Task: estimate the PBEsol result for LaIrZn [P-6m2] (+1.6% uniaxial strain along [1-100]).
Answer: average volume per atom 21.2 Å3/atom

Task: estimate the OFR2 result for ZnAg2TiS4 [I-4].
Answer: average volume per atom 21.3 Å3/atom